{"formula": "AgSmS₂", "sg": "R3̄m, #166", "xc": "PBEsol", "lowest ω_opt(Γ) (< 0 if imaginary) [cm^-1]": 58.13}
{"formula": "Li₂SnTe₃", "sg": "Cm, #8", "case": "Cm-ordered", "xc": "HSE06", "cell volume per atom [Å3/atom]": 32.4}
{"formula": "K3NbO2SeS", "sg": "Cmm2", "xc": "r²SCAN", "formation enthalpy [eV atom⁻¹]": -1.94}
{"formula": "Ni5Cu2Au2", "sg": "Immm", "case": "+1% biaxial strain in the (001) plane", "xc": "PBEsol", "net spin moment [Bohr magnetons per atom]": 0.20}
{"formula": "Pb2NbTaO6", "sg": "P4/mmm", "xc": "r²SCAN", "unit cell dimension a [Å]": 4.057, "lattice parameter c [Å]": 8.129, "density ρ [g/cm^3]": 9.734, "average distance from each atom to its closest neighbor [Å]": 2.180, "smallest first-neighbour distance of oxygen [Å]": 2.001, "longest O–neighbour distance in the first coordination sphere [Å]": 2.063}
{"formula": "Sn3Bi2Se6", "sg": "P-31m", "xc": "LAK", "remark": "doubtful: the cell's symmetry or starting geometry may have kept it from a lower structure", "electronic DOS in a window of about ±0.4 eV centered on the Fermi energy [states/eV per atom]": 0.086}
{"formula": "Sr₃Ga₃Ge₂TaO₁₄", "sg": "P321, #150", "case": "biaxially strained by +2% in the (0001) plane", "xc": "TM", "effective mass of electrons [m_e]": 0.40}
{"formula": "SrMg₆Al₂", "sg": "P4/mmm, #123", "xc": "rSCAN", "remark": "doubtful", "electronic DOS in a window of about ±0.2 eV centered on the Fermi energy [states/eV per atom]": 0.352}
{"formula": "Sb4Se3", "sg": "R-3m", "case": "+1.5% biaxial strain in the (0001) plane", "xc": "B1WC", "remark": "doubtful: the k-points may have missed a band edge, or a crossing of bands", "calculated direct gap Eg,dir [eV]": 0.411}
{"formula": "GaSb4P2As3", "sg": "R3m", "xc": "vdW-DF2", "calculated energy band gap [eV]": 0.00}
{"formula": "Cu₄In₂Sn", "sg": "R3̄m, #166", "case": "at 12 GPa", "xc": "PBEsol", "cell volume per atom [Å3/atom]": 15.2}
{"formula": "C15 ZrNi₂", "xc": "mBEEF", "electronic DOS in a window of about ±0.2 eV centered on the Fermi energy [states/eV per atom]": 0.922}